Relaxed structures from a DFT study of a free-standing (001) film of 6 cation layers cut from tetragonal (P42/nmc) HfO2; indexed on a 3.6 × 3.6 × 5.2 Å cell, with 1 × (3 O replaced by 2 N) on each face per 25 Å² cell

They can include metastable forms, forms that only their symmetry keeps from distorting, and reference structures, such as a clean host or a free molecule. Many lattices were held, and may come from another functional. Learned potentials proposed many of the starting structures, and made any amorphous part.

A film (12 Hf, 4 N and 18 O atoms), relaxed in r2SCAN+rVV10:
34
Lattice="5.0421 0 0 0 5.0421 0 0 0 29" pbc="T T F"
O 3.87 3.824 6.992
Hf 4.788 2.593 8.277
Hf 2.76 4.797 8.339
O 1.499 3.329 8.664
N 3.679 1.249 9.227
O 1.137 0.981 9.271
N 3.908 3.732 9.687
Hf 2.334 2.388 10.422
Hf 4.874 0.193 10.763
O 1.613 4.171 11.26
O 3.602 1.533 11.85
O 1.082 1.513 11.974
O 4.149 4.178 12.488
Hf 2.335 0.105 13.015
Hf 4.846 2.474 13.379
O 1.631 3.461 13.892
O 3.587 1.091 14.43
O 1.066 1.091 14.571
O 4.153 3.461 15.109
Hf 2.326 2.475 15.621
Hf 4.858 0.106 15.986
O 1.63 4.179 16.513
O 3.606 1.514 17.026
O 1.084 1.534 17.15
O 4.137 4.172 17.742
Hf 2.356 0.194 18.238
Hf 4.859 2.389 18.579
N 1.392 3.733 19.314
O 3.662 0.982 19.729
N 1.163 1.251 19.774
O 4.026 3.329 20.339
Hf 2.273 2.595 20.724
Hf 0.245 4.799 20.662
O 1.358 3.829 22.008
